Compound  Symmetry  Functional  Electronic density of states near the Fermi level (within about 0.4 eV) [states/eV per atom]  Mixing enthalpy with respect to Amm2 Sc2ZrNiCu2Al3 and Amm2 Sc2ZrNiCu2Ga3 [meV atom⁻¹]
Sc2ZrNiCu2Al2Ga  Amm2  r2SCAN  0.517  -0.677